Calculated properties

thermal ALD of MoSi2 on Si-terminated tetragonal MoSi2(112) from MoH2Cp2, then Si2Cl6, then H2 (doses: 10 Pa for 2 s then 100 Pa for 10 s then 100 Pa for 10 s, with 5 s purges) was studied in a mean-field microkinetic model on r²SCAN+rVV10//rev-vdW-DF2 (worse than guessing on published processes) (remark: this model missed its lab check; growth from the precursor alone may be false; the model has no sink for the precursor's carbon, so any that stays limits growth; some by-products' volatility is assumed; no growth of MoSi2; that may be false, as this functional puts deposition too far uphill), where its net Mo GPC at 200 °C equals 0.00 atoms/nm² and its net Si GPC at 200 °C equals 0.00 atoms/nm².
Within a mean-field microkinetic model on RPBE//rev-vdW-DF2 (worse than guessing on published processes), three-step thermal ALD of Mo on the Mo(111) surface with sequential MoO₂Br₂, O₂ and H₂ exposures (doses: 10 Pa for 2 s then 100 Pa for 10 s then 100 Pa for 10 s, with 5 s purges) (remark: this model missed its lab check; a real surface may go on oxidising; saturation is unsure, as dense layers rebuild the surface; etching; that may be false, as this functional puts deposition too far uphill; etching may be this functional's error) is found to have a net Mo GPC at 400 °C of -4.2 atoms/nm².